When V$_{5}$Se$_{2}$S$_{2}$ (C2/m, monoclinic) is calculated with r²SCAN+rVV10 (remark: doubtful: it includes the strain energy of another functional's geometry), the energy of mixing ΔE$_{mix}$ (reference states: V$_{5}$Se$_{4}$ and V$_{5}$S$_{4}$, both in space group I4/m) is -3.794 meV per atom.